Mg2Rh3As (R-3m) was studied in DFT (r2SCAN), where its Re(ε) at 633 nm equals -5.5 and its ε2 at 633 nm equals 26.
Mg12 Sc1 Y3 (P4/mmm) was studied in DFT (r2SCAN), where its Re(ε) at 633 nm equals -5.3 and its ε2 at 633 nm equals 10.
Within DFT (r2SCAN), Ag6 Cl1 Lu1 O8 (Fm-3m) is found to have a Re(ε) at 633 nm of 4.6 and an ε2 at 633 nm of 6.8.
As1 Ge3 Ir4 La2 (P-4m2) was studied in DFT (r2SCAN), where its Re(ε) at 633 nm equals 1.1 and its ε2 at 633 nm equals 15.
La4 N1 P1 S2 (P2/m) was studied in DFT (r2SCAN), where its Re(ε) at 633 nm equals 2.7 and its ε2 at 633 nm equals 0.90.
In1 Zn3 Zr12 (P4/mmm) was studied in DFT (r2SCAN), where its Re(ε) at 633 nm equals -5.6 and its ε2 at 633 nm equals 23.
Within DFT (r2SCAN), Ca4Rh3H12 (Im-3m) is found to have a Re(ε) at 633 nm of -2.9 and an ε2 at 633 nm of 0.91.
Within DFT (r2SCAN), Au1 Ba1 P1 Ru1 (P4/nmm) is found to have a Re(ε) at 633 nm of 1.3 and an ε2 at 633 nm of 13.
Ag3 Pd1 Y4 (P4/mmm) was studied in DFT (r2SCAN), where its Re(ε) at 633 nm equals -3.9 and its ε2 at 633 nm equals 5.8.
S2 Ta3 (I4/mmm) was studied in r2SCAN+rVV10, where its Re(ε) at 633 nm equals -4.9 and its ε2 at 633 nm equals 17.
Within DFT (r2SCAN), Ti2WZn (P4/mmm) is found to have a Re(ε) at 633 nm of 6.1 and an ε2 at 633 nm of 28.
Within r2SCAN+rVV10, InBi5 (Cmmm) is found to have a Re(ε) at 633 nm of -27 and an ε2 at 633 nm of 25.